Simulation summary

When Ca7Zn24PtO32 in P1 is calculated with B3LYP, the formation energy from the elements is -1.88 eV/atom.